DFT results

[HSE12s] Na₂OsCl₆ in #148: largest local spin magnetic moment μ_spin = 1.690 μ_B
[LDA] Zr₃Pt₄As₄ in #121 (remark: doubtful: the gap is so narrow that the bands may be inverted): conduction-band effective mass = 0.10 m0
[PBEsol] Ru₇Pt in #42, -2% [010] uniaxial strain: near-Fermi-level density of states (DOS, window half-width ≈ 0.2 eV) = 0.836 states/eV per atom, ΔE vs. the undeformed cell = 10.87 meV/atom, uniaxial stress σ (positive in tension) = -12.68 GPa
[SCAN] B2 TaRu: reflectance (589 nm) = 41.42 %, real part of the complex refractive index at 589 nm = 3.478, imaginary refractive index (589 nm) = 1.922, real part of the complex refractive index at 193 nm = 1.830, imaginary refractive index (193 nm) = 3.511
[SevenNet-l3i5 (machine-learned potential)] BaSrLa₂N₂O₂ in #160, R3m-type order, 20% pairs of dissimilar atoms: volume = 19.4 Å³ per atom
[MS1] Hf₂Mo₂TiO₁₀ in #160: magnetic moment = 0.27 μB/atom
[PET-OMat-S (machine-learned potential)] CoIrNiAl in Pmmm: isotropic shear modulus μ (Hill approximation) = 74.90 GPa, E_VRH = 200.1 GPa, Hill-averaged Poisson ratio = 0.336, longitudinal sound velocity vl (polycrystalline) = 5.177 km s⁻¹, S-wave velocity of the polycrystalline material = 2.576 km s⁻¹, Debye temperature from elastic constants = 371.9 K
[BEEF-vdW] ordered Cd₀.₈Zn₀.₂S in #119 (remark: without LO-TO splitting): ω_max(Γ) = 288 cm^-1